Computed values

Cs3SO4F (No. 215), neutral H interstitial defect, simulation box of 36 atoms by r2SCAN+rVV10 (remark: doubtful: differences from other cells or methods may come from unequal k-meshes, smearings or other settings) → largest spin moment on one atom 0.770 μB
Cr5Ta3N4 (No. 99), Mo at the Cr position (site 5 of 5), 10% Mo doping by r2SCAN meta-GGA (remark: doubtful) → density of states within about 0.4 eV of the Fermi level 0.311 states/eV per atom, spin polarisation near the Fermi level -10.58 %, net spin moment of the cell 3.123 μB, largest spin moment on one atom 2.499 μB
Cu4AgTi3 (No. 25), neutral Cu-site vacancy (next to 4 Ag, 6 Cu and 2 Ti), 32-site supercell, all Δμ = 0 relative to the elemental phases by DFT (PBEsol) → formation energy 1.08 eV
zinc aluminate spinel, Nb at the Zn position, 1 out of 8 by HSE06 hybrid DFT (remark: doubtful: it includes the strain energy of another functional's geometry) → substitution energy 3.72 eV
GaSc2YN (No. 123), neutral B interstitial defect, 30-site supercell, all Δμ = 0 relative to the elemental phases by DFT-LDA (remark: doubtful: it includes the strain energy of another functional's geometry) → formation energy 0.27 eV
AgNi2La2 (No. 127) by DFT (PBEsol) → bulk modulus 73 GPa
Sn2AgPd (No. 164), (11-20) face, 10.4 Å thin film by r2SCAN meta-GGA → density of states within about 0.2 eV of the Fermi level 0.414 states/eV per atom
Ni7TaAs2 (No. 139), neutral Ta-site vacancy, simulation box of 50 atoms by r2SCAN+rVV10 → density of states within about 0.4 eV of the Fermi level 0.468 states/eV per atom
scheelite-type lanthanum arsenate, P at the As position, 1 out of 10 by HSE06 hybrid DFT → theoretical widest gap near the Fermi level 6.286 eV, theoretical gap between filled and empty levels 6.286 eV
MgYAlGe2 (P3m1) by DFT (PBEsol) → density of states within about 0.4 eV of the Fermi level 0.173 states/eV per atom
HgPb2F6 (No. 71) by r2SCAN meta-GGA → volume 16.2 Å³/atom
NiPt5Fe4 (No. 123), (110) face, 7.6 Å thin film by r2SCAN meta-GGA → density of states within about 0.2 eV of the Fermi level 0.867 states/eV per atom, spin polarisation near the Fermi level -63.24 %, largest spin moment on one atom 3.495 μB
Nb3Ti4N7 (No. 12), neutral N-site vacancy (site 1 of 4), 42-site supercell, all Δμ = 0 relative to the elemental phases by DFT (PBEsol) → formation energy 2.09 eV
NbGe, (001) film, about 10 Å thick, with Mn for the outermost Nb by HSE12s → density of states within about 0.2 eV of the Fermi level 0.381 states/eV per atom, spin polarisation near the Fermi level 11.90 %, largest spin moment on one atom 4.330 μB
BiSr2RbO5 (No. 71), (100) face, 4.2 Å thin film by r2SCAN+D3(BJ) → electron affinity 2.55 eV
ordered PtS0.25Se1.25Te0.5 (No. 1), neutral antisite Se on the Pt sublattice (site 4 of 4), simulation box of 24 atoms by r2SCAN+rVV10 → mean outward shift of the defect site's first shell of neighbours 0.152 Å, largest shift of a host atom 0.170 Å
Al2In3N3As2 (No. 8), neutral Al-site vacancy (3-fold site), 30-site supercell, all Δμ = 0 relative to the elemental phases by DFT (PBEsol) → formation energy 4.38 eV
ordered In0.6Al0.4Sb (No. 8), neutral Al-site vacancy, simulation box of 30 atoms by r2SCAN meta-GGA → mean outward shift of the defect site's first shell of neighbours -0.298 Å, largest shift of a host atom 0.422 Å
Al5AuNi2 (No. 3) by r2SCAN meta-GGA → density of states within about 0.4 eV of the Fermi level 0.289 states/eV per atom
Al8Fe4Ca (No. 12), neutral N interstitial defect, simulation box of 26 atoms by r2SCAN meta-GGA → density of states within about 0.4 eV of the Fermi level 0.438 states/eV per atom, spin polarisation near the Fermi level -26.58 %, net spin moment of the cell 13.84 μB, largest spin moment on one atom 1.974 μB
nickel monosilicide (NiSi), (001) thin film, about 8 Å thick, with cobalt in place of the outermost nickel by r2SCAN meta-GGA → work function 4.55 eV
Ti4W (P21/m), (001) surface, 6.9 Å film by r2SCAN meta-GGA → surface energy 2.04 J/m2
cubic rhenium trioxide, H at the O position, 1 out of 24 by DFT (PBEsol) (remark: doubtful) → substitution energy 3.06 eV
Ag2Se3STa2O14 (Pm) by r2SCAN+D3(BJ) (remark: doubtful) → electron effective mass 1.04 m_e
AlIn2N3 (No. 146), neutral Cu interstitial defect, simulation box of 24 atoms by r2SCAN meta-GGA → largest shift of a host atom 0.283 Å
BaSn2Ge2 (I4/mmm), (100) surface, 9.8 Å film by HSEsol → theoretical band gap 0.00 eV
ordered Cd0.25Zn0.75S0.625Te0.375 (No. 156), Cu at the Zn position (site 5 of 6), 1 out of 18 by B3LYP (remark: doubtful) → theoretical widest gap near the Fermi level 0.281 eV, theoretical gap between filled and empty levels 0.000 eV, net spin moment of the cell 0.000 μB, largest spin moment on one atom 0.033 μB
ordered AlAs0.625Sb0.375 (No. 1), Ge at the Sb position (site 3 of 3), 1 out of 6 by mBJ → theoretical widest gap near the Fermi level 1.132 eV, theoretical gap between filled and empty levels 0.000 eV
Cu7Pt4Rh (No. 164) by rSCAN → density of states within about 0.4 eV of the Fermi level 0.531 states/eV per atom
ZnCaAsCl (No. 166), ultrathin sheet, 1L nanosheet by HSE06+D3 → theoretical smallest direct gap 1.830 eV, hole mass (harmonic mean over directions) 0.225 m_e
HgCdOSe (No. 29), (100) face, 6.7 Å thin film by HSE12s+SOC → theoretical band gap 1.42 eV
Cu3Si2 (No. 166), (10-11) face, 4.6 Å thin film by HISS (remark: doubtful: it includes the strain energy of another functional's geometry) → surface energy 1.04 J/m2